First-principles data

According to r2SCAN meta-GGA, CdPbSSe (11-20) (space group P3m1) (4.1 Å slab) has a computed minimum direct band gap of 1.744 eV.

At the DFT-LDA level, Ge2O8TiZr (space group Immm) shows an enthalpy of formation of -2.7 eV per atom.